DFT results

1. GeSeS in Pmm2: r²SCAN+rVV10 average volume per atom 24.3 Å3/atom
2. Cs2F6Pb in P63mc, hexagonal: r²SCAN+rVV10 net spin moment 0.00 μ_B/atom